Computed values

| Formula | System | Theory | Remark | E(+1/-1) − EV, with EV of In₀.₅Ga₀.₅As [eV] |
|---|---|---|---|---|
| an As vacancy near the interface of Al2O3 on As-terminated In0.5Ga0.5As(001) | 3.8 Å into the In0.5Ga0.5As from interface 1, the upper As-terminated (001) face of In0.5Ga0.5As against Al2O3, at a site bonded to 2 Ga + 2 In | HISS | one site in one model; includes a wider rearrangement of the stack; not converged with the cell's size; the same calculation in HSE06 missed its lab check | 0.68 |